First-principles data

When Ni3Sn-type lanthanum trialuminide [P6_3/mmc, no. 194] is calculated with DFT (PBEsol), the phonon-limited basal-plane resistivity at room temperature is 41.17 μΩ cm, the c-axis electron-phonon resistivity at room temperature is 13.95 μΩ cm, the electron-phonon coupling parameter is 0.279 and the electronic MFP λe (T = 300 K) is 9.750 nm.
When ScRhPtSn [I-4m2] is calculated with r2SCAN meta-GGA, the phonon-limited basal-plane resistivity at room temperature is 59.39 μΩ cm, the c-axis electron-phonon resistivity at room temperature is 22.29 μΩ cm, the electron-phonon coupling parameter is 0.236 and the electronic MFP λe (T = 300 K) is 8.630 nm.